{"formula": "C₃Mo₂Pr₂", "sg": "P2₁/c", "xc": "DFT-r2SCAN", "unscreened plasma energy of free electrons [eV]": 1.96, "least unscreened plasma energy over polarisations [eV]": 1.73, "lowest plasmon [eV]": 12.77, "sunlight absorbed by an opaque piece [%]": 50, "daylight through a 10 nm film [%]": 29, "width of hyperbolic range [eV]": 0.00}
{"formula": "IrMgO₆Sr₂", "sg": "I4/m", "xc": "DFT-r2SCAN", "Curie Weiss temperature [K]": -418}
{"formula": "K3Tb2YO6", "sg": "C2/m", "xc": "DFT-r2SCAN", "remark": "4f levels left out", "energy above hull [meV/atom]": 0.0, "density [g/cm³]": 5.31}
{"formula": "O₂RbTb", "sg": "R3̄m", "xc": "DFT-r2SCAN", "mean Bader basin volume (Rb) [Å³]": 23.1, "mean Bader basin volume (Tb) [Å³]": 14.4, "mean Bader basin volume (O) [Å³]": 15.9}